HSE06 run on diamond cubic Si (Fd-3m), Mn on Si's site, charge +1, spin 1, about Td symmetry, nucleus: Si with 4 Si at 2.35 to 2.36 Å, 3.88 Å from the atom with the most spin, mean of 12 alike (remark: may be spin-contaminated; the isotropic part lacks core polarization) finished: isotropic hyperfine constant a(²⁹Si) = -5.88 MHz, anisotropic ²⁹Si hyperfine constant b (A∥ = a + 2b) = 0.75 MHz
PBEsol on HSE06 geometries run on 4H-SiC, Hᵢ–Hᵢ, 4H polytype, charge -1, spin 1/2, about C1 symmetry, nucleus: Si with 1 H at 1.81 Å and 4 C at 1.89 to 1.94 Å, 3.88 Å from the atom with the most spin (remark: this charge is never the stable one; the isotropic part lacks core polarization) finished: isotropic hyperfine constant a(²⁹Si) = -70.2 MHz, anisotropic ²⁹Si hyperfine constant b (A∥ = a + 2b) = -3.96 MHz